{"formula": "monoclinic AgTaF6 (silver hexafluorotantalate)", "sg": "C2/m, No. 12", "xc": "DFT-r2SCAN", "electron density of states mass [m_e]": 5.4, "effective density of conduction states at 300 K [per cm³]": 3.2e+20, "distance to the next conduction band [eV]": 0.07, "hole mass [m_e]": 3.8, "hole density of states mass [m_e]": 7.5, "effective density of valence states at 300 K [per cm³]": 5.1e+20}